{"formula": "amorphous InGaZnO4 of low density (4.75 g/cm³)", "case": "In atom (bonded to 5 O; 3.13 Å from the defect) at interstitial H (charge -1; as a hydroxyl; nearest metals Ga at 2.3 Å, In at 2.6 Å, Zn at 3.0 Å, Ga at 3.1 Å and In at 3.1 Å)", "xc": "HSE06 on r2SCAN geometries", "remark": "such values missed their lab check, which had only other elements; a learned potential made the glass; metals trap two of the electrons, and in HSE06 such forms are almost never as stable as charge +1", "quadrupole coupling constant C_Q of ¹¹⁵In [MHz]": 221}
{"formula": "Ge(001)(2×1)-H", "case": "band of the rock of GeH2 bonded to two Ge (one mode per cell) at the reacting site before the step H* + H* → H2(g) (with both atoms from the first of two neighbouring top atoms that aren't dimerised (GeH-H and GeH-H); each site atom also has an outer H), A_cell = 2.6 nm²", "xc": "rev-vdW-DF2", "harmonic frequency [cm⁻¹]": 309}
{"formula": "gas-phase reaction MnCp(CO)3 → MnCp(CO)2 + CO", "xc": "PBE0-D3(BJ)", "remark": "this method missed its lab check; a ground state's spin is unsure", "enthalpy of bond dissociation at 298 K [kJ mol⁻¹]": 200.7, "ΔrS(298 K, 1 bar) [J/(mol K)]": 169}
{"formula": "the gas-phase dissociative ionization e⁻ + CF2Br → CF2 + Br⁺ + 2 e⁻", "xc": "B2GP-PLYP-D3(BJ)//ωB97X-D3(BJ)", "remark": "not checked against measurements", "reaction threshold energy from thermochemistry at 0 K [eV]": 13.11}
{"formula": "single Mo atom on freestanding 1T-PtSe2 monolayer with two Se vacancies at nearest sites on opposite faces", "case": "activated state for permeation through the membrane", "xc": "r2SCAN+rVV10", "out-of-plane distance from the centre plane of the sheet [Å]": 0.46, "Bader charge on the Mo atom [e]": 1.16, "Hirshfeld moment on Mo [Bohr magnetons]": 1.62, "total spin moment M_tot [Bohr magnetons]": 2, "shortest molybdenum–platinum distance [Å]": 2.36, "shortest molybdenum–selenium distance [Å]": 2.53}
{"formula": "Ru(0001), with a quarter layer of O in hcp hollows (2×2)", "case": "Cl atom (in ClHSi; bonded to Si, and to Ru of the surface) of reacted SiH2Cl2 (split into ClHSi (on O and Ru), H (on Ru) and Cl (on Ru)), coverage 0.99 per nm²", "xc": "r2SCAN ΔSCF on r2SCAN+rVV10 geometries", "remark": "not checked against measurements; other products may be lower", "Cl 2p3/2 CLS vs. Si-bonded Cl in gas-phase SiH2Cl2 (WF of the adsorbate-free surface added) [eV]": -2.41, "initial-state component of the Cl 2p3/2 binding energy shift with respect to Cl bound to Si in gaseous SiH2Cl2, vacuum-referenced by adding the adsorbate-free surface's work function [eV]": 0.62, "final-state contribution to the Cl 2p3/2 core-level shift relative to Cl bonded to Si in gas-phase SiH2Cl2, with the work function of the adsorbate-free surface added [eV]": -3.03}
{"formula": "Σ7 (321)[-111] symmetric tilt grain boundary in fcc Al", "case": "T = 0 K, tension ⊥ GB, fixed transverse cell, 52-site bicrystal, min. width 4.9 Å, GB–GB distance 14 Å, E_cut = 450 eV", "xc": "r2SCAN", "mean lateral stress (at the highest normal stress, tension positive) [GPa]": 6.3, "shear stress on the boundary plane (at the highest normal stress) [GPa]": 0.0}
{"formula": "amorphous Al2O3 with 7.2 OH/nm²", "case": "reaction Ru(tmm)(CO)3 → Ru(tmm)(CO)2* + CO (Ru(tmm)(CO)3 = tricarbonyl(trimethylenemethane)ruthenium) at a full inhibitor layer of bis(dimethylamino)dimethylsilane (bound by SiMe2(NMe2)2 + H* → SiC4H12N* + C2H7N; 1.8 per nm²), less one molecule per cell,, at a gas pressure of 10 Pa, in a 1.11 nm² simulation cell", "xc": "transition-state theory on r2SCAN+rVV10", "remark": "not checked against measurements; one patch of a glass that a learned potential made; the slab has a lower form; with estimated vibrations", "Arrhenius activation energy for product desorption into the gas phase at 250 °C [eV]": 0.26, "log10 of the pre-exponential factor for product desorption in s⁻¹ at 250 °C": 14.5, "log10 of the desorption rate constant of the gaseous product in s⁻¹ at 250 °C": 12.1}
{"formula": "gaseous Ni(OH)", "case": "name: hydroxonickel", "xc": "PBE0-D3(BJ)//ωB97X-D3(BJ)", "remark": "not checked against measurements; a ground state's spin is unsure", "adiabatic electron affinity [eV]": 1.09, "vertical detachment energy of the anion [eV]": 1.17}
{"formula": "reaction cyclo[CH2CH2CH2CH2CH2]* → cyclo[CH2CH2CH2CH2CH]* + H* on Si-terminated TiSi(210) (axes b < c < a)", "xc": "rev-vdW-DF2", "remark": "not checked against measurements", "surface reaction energy ΔE, each adsorbate in its own cell [eV]": 0.39}
{"formula": "gas-phase dissociative ionization e⁻ + iPrNH2 → NHiPr⁺ (rearranged) + H + 2 e⁻", "case": "parent molecule: isopropylamine", "xc": "CCSD(T)//ωB97X-D3(BJ)", "reaction threshold energy from thermochemistry at 0 K [eV]": 9.14}
{"formula": "free-standing 1T-HfSe2 monolayer with Sn at the Hf site", "xc": "HSE06", "remark": "such sites, shapes and spins missed their lab check", "total spin magnetization for charge state 0 [Bohr magnetons]": 0.0, "minimum Sn–Se distance for defect charge 0 [Å]": 2.70, "atomic charge of Sn by Bader partitioning, total charge 0 [e]": 1.44, "total spin magnetization for charge state -1 [Bohr magnetons]": 1, "minimum Sn–Se distance for defect charge -1 [Å]": 2.76, "atomic charge of Sn by Bader partitioning, total charge -1 [e]": 1.26}
{"formula": "amorphous Ga2O3", "case": "O atom (bonded to 3 Ga at 1.80 to 2.14 Å) (the lower in coupling of 2 such), defect-free, quenched sample 4", "xc": "r2SCAN with semicore states", "remark": "such values missed their lab check; a learned potential made the glass", "electric quadrupole coupling constant C_Q of the O-17 nucleus [MHz]": 5.00}
{"formula": "the first transition state in the aqueous cleavage of the Ga-P bond of GaCl2(H2O)-PH2 (a cluster model of GaP) by HF", "case": "3 further explicit waters, etchant at 1 mol/L, a path on which the metal first binds the new group; at this point: Ga-F forms and H transfer", "xc": "B3LYP-D4/C-PCM", "d(Ga–P) for the bond to the leaving group [Å]": 2.340, "magnitude of the imaginary frequency ν‡ [cm⁻¹]": 121, "length of the forming Ga–F bond [Å]": 2.238, "bond angle between the attacking and departing groups [°]": 88}
{"formula": "Ti2AlN", "sg": "P63/mmc", "case": "Cu migration by the vacancy mechanism, on Al's site, paired with a vacancy of Al", "xc": "r2SCAN", "Bader charge on Cu in the most stable configuration [e]": -1.20, "Cu magnetic moment in the lowest-energy configuration [Bohr magnetons]": 0.0, "ground-state relaxation volume [Å^3]": -1.0, "shortest Cu-Ti distance in the lowest-energy state [Å]": 2.82, "shortest Cu-Al distance in the lowest-energy state [Å]": 2.88}
{"formula": "B3 aluminum phosphide", "case": "H replacing P", "xc": "r2SCAN with HSE06 band edges", "E_ZPL (hole capture, initial charge 0) [eV]": 1.19, "reorganization energy for hole capture by the q = 0 defect [eV]": 0.79, "average phonon energy ⟨ħω⟩ for hole trapping at a defect of charge 0 [meV]": 54, "lower bound on the Huang–Rhys factor S for hole capture in charge state 0": 14.5, "classical energy barrier for hole capture by multiphonon emission at charge 0 [eV]": 0.05}